Simulation summary

LiMgMo2N4 in P-3m1 / DFT-r2SCAN / density: 6.05 g/cm³ / energy above competing phases: 20 meV/atom / cohesive energy: 5.10 eV/atom / states at Fermi level: 0.23 per eV per atom